Computed values

bare Rh(111), MoCl5 adsorbed on a full inhibitor layer of aniline (bound by aniline → C6H6N* + ½ H2; 3.0 per nm²), less one molecule per cell,, 0.99 nm² cell by transition-state theory on optB88-vdW//r2SCAN+rVV10 (remark: not checked against measurements; its electronic state is in doubt; r2SCAN+rVV10's magnetism here may be an artefact; with estimated vibrations) => Arrhenius activation energy E_a,des for desorption of the intact molecule, T = 400 °C 2.58 eV, log10 of the molecular desorption rate constant in s⁻¹ at 250 °C -6.5, log10 of the molecular desorption rate constant in s⁻¹ at 400 °C -0.9, log10 of the molecular desorption rate constant in s⁻¹ at 550 °C 2.6
clean TiN(100) surface, reaction Mo(CO)6 → Mo(CO)5* + CO* at a full inhibitor layer of pyridine (bound by pyridine → C5H4N* + ½ H2; 4.5 per nm²), less one molecule per cell,, 10 Pa gas pressure, 1.78 nm² cell by transition-state theory on optB88-vdW//r2SCAN+rVV10 (remark: not checked against measurements; its electronic state is in doubt; with estimated vibrations) => Arrhenius activation energy for reaction from the adsorbed state (250 °C) 1.10 eV, log10 of the rate constant from the adsorbed state in s⁻¹ at 250 °C 0.0, log10 of the forward rate per site in s⁻¹ at 250 °C, ignoring the reverse reaction -7.0
hydroxyl-covered (-111) face of monoclinic-phase HfO2 with 2.3 singly coordinated and 2.3 bridging OH species per nm², reaction [C6H6N]* + HfCl4 → Cl* + [C6H6N]HfCl3 at a full inhibitor layer of aniline (bound by aniline + OH* → C6H6N* + H2O; 4.6 per nm²), less one molecule per cell,, 1.31 nm² surface unit cell by r2SCAN+rVV10 (remark: not checked against measurements) => adsorbed-product state energy with respect to the isolated reactants -0.75 eV, reaction energy to the fully separated products, referenced to the separated reactants 0.42 eV
AlN(0001) with 3/4 ML NH2 and 1/4 ML NH3 on the top-layer Al atoms, reaction Mo(PhEt)2 → Mo(PhEt)* + PhEt (Mo(PhEt)2 = bis(ethylbenzene)molybdenum), 1.00 nm² surface unit cell by optB88-vdW//r2SCAN+rVV10 (remark: r2SCAN+rVV10 missed its lab check on barriers; a higher saddle may lie on the way; a lower path may exist; an unconfirmed saddle; the polar slab has an unscreened field) => barrier height measured from the adsorbed state 1.96 eV
a-MoO3 surface (4.1 OH nm⁻²) representing the native oxide of molybdenum, reaction MoCl5 → MoCl4* + Cl* at a full inhibitor layer of acetic acid (bound by AcOH + OH* → C2H3O2* + H2O; 4.1 per nm²), less one molecule per cell,, 1.46 nm² surface unit cell by rev-vdW-DF2//r2SCAN+rVV10 (remark: not checked against measurements; from a constrained structure, not a true saddle; may be too low, as electrons probably enter the slab's coarsely sampled conduction band; one patch of a glass that a learned potential made; the reference layer relaxed to a lower form) => barrier height measured from the adsorbed state 0.34 eV
bare tetragonal W2N(001), β-Mo2N-type, tricarbonyl(trimethylenemethane)ruthenium adsorbed, 1.46 nm² surface unit cell by r2SCAN+rVV10 (remark: the adsorbed molecule has a nearly broken bond; the slab has a lower form) => shortest distance from the molecule's C to the surface's W 2.13 Å, shortest distance from the molecule's O to the surface's W 2.09 Å, shortest distance from the molecule's Ru to the surface's N 2.44 Å, Δd_max(Ru–C)/d_0 upon adsorption 73 %, Bader net charge of the adsorbate -2.90 e
unpassivated a-Al2O3 slab without adsorbates, reaction Ru(EtCp)2 → Ru(EtCp)* + EtCp* (Ru(EtCp)2 = bis(ethylcyclopentadienyl)ruthenium) at a full inhibitor layer of aniline (bound by aniline → C6H6N* + H*; 2.7 per nm²), less one molecule per cell,, 1.11 nm² surface unit cell by HSE06-D3(BJ)//r2SCAN+rVV10 (remark: not checked against measurements; one patch of a glass that a learned potential made) => adsorbed-product state energy with respect to the isolated reactants 2.38 eV
bare Mo(110) slab, H2 adsorbed on a full inhibitor layer of pivalic acid (bound by tBuCOOH → C5H9O* + O* + ½ H2; 2.6 per nm²), 1.54 nm² surface unit cell by r2SCAN+rVV10 => adsorption-induced change in cell dipole moment, positive with the positive end outward 0.00 e Å, Δφ on adsorption 0.00 eV, ZPE correction to the adsorption energy 0.06 eV, harmonic ΔS of adsorption at 250 °C and 1 bar -74 J/(mol K)
amorphous Si3N4 with 4.3 F and 4.3 NH per nm², reaction F* + Hf(OtBu)4 → OtBu* + HfF(OtBu)3 (Hf(OtBu)4 = tetrakis(tert-butoxo)hafnium), 1.16 nm² cell, gas at 10 Pa by transition-state theory on rev-vdW-DF2//r2SCAN+rVV10 (remark: this method missed its lab check on sticking probabilities; crowded by its periodic images; its edge-sharing tetrahedra may be unusually reactive; one patch of a glass that a learned potential made; the slab has a lower form; with estimated vibrations) => log₁₀ of the net reaction rate per surface site (s⁻¹) at 150 °C, side reactions ignored -8.6, log₁₀ of the net reaction rate per surface site (s⁻¹) at 250 °C, side reactions ignored -8.1, log₁₀ of the net reaction rate per surface site (s⁻¹) at 350 °C, side reactions ignored -7.6, log₁₀ of the net reaction rate per surface site (s⁻¹) at 450 °C, side reactions ignored -7.3
bare Cu(111) slab, reaction C4H9S* → C4H9* + S* at a full inhibitor layer of butanethiol (bound by BuSH → C4H9S* + ½ H2; 6.1 per nm²), 1.48 nm² surface unit cell by transition-state theory on optB88-vdW//r2SCAN+rVV10 (remark: r2SCAN+rVV10 missed its lab check on layers' densities and losses; the product can fall back, so it assumes a further step that takes 1 s; the products may lie far above their lowest places; with estimated vibrations) => log₁₀ of the net reaction rate per surface site (s⁻¹) at 150 °C, side reactions ignored -14.4
bare W(110) slab, reaction [C4H9S]* + Si(OH)(OtBu)3 → OH* + [C4H9S]Si(OtBu)3 (Si(OH)(OtBu)3 = tris(tert-butoxy)(hydroxy)silane) at a full inhibitor layer of butanethiol (bound by BuSH → C4H9S* + ½ H2; 6.1 per nm²), 1.48 nm² surface unit cell by r2SCAN+rVV10 (remark: not checked against measurements; a surface atom is drawn up, over an unknown barrier; an inhibitor lifts off the surface, over an unknown barrier; from a constrained structure, not a true saddle) => TS energy relative to separated reactants 11.56 eV, barrier height measured from the adsorbed state 12.20 eV
Si(100)-(2×1), with one Cl on each dimer atom, reaction Ru(PhEt)(Et-chd) → Ru(PhEt)* + Et-chd (Ru(PhEt)(Et-chd) = (1-ethyl-1,4-cyclohexadiene)(ethylbenzene)ruthenium), 1.18 nm² cell by HSE06-D3(BJ)//r2SCAN+rVV10 (remark: not checked against measurements) => adsorbed-product state energy with respect to the isolated reactants 0.41 eV, reaction energy to the fully separated products, referenced to the separated reactants 0.98 eV, energy required to desorb the gaseous product 0.58 eV